Calculated properties

formula & system & method & remark & core-level W 4f7/2 binding energy (from the Fermi level, calibrated to one measured line) [eV] & core-level W 4f7/2 binding-energy shift (relative to the substrate's own line) [eV] & initial-state part of the W 4f7/2 shift (relative to the substrate's own line) [eV] & final-state (screening) part of the W 4f7/2 shift (relative to the substrate's own line) [eV] \\
\hline
adsorbate-free W (110) facet & surface W atom (bonded to 10 W, and to N of the adsorbate; level with the adsorbate-free surface's top heavy atom; one of 2 alike) beside reacted NH2 (split into NH (on W) and H (on W)), surface coverage 0.88 nm⁻² & r2SCAN ΔSCF on r2SCAN+rVV10 geometries & its lab check passed, but had no case like this; other products may be lower & 31.23 & -0.16 & -0.02 & -0.14 \\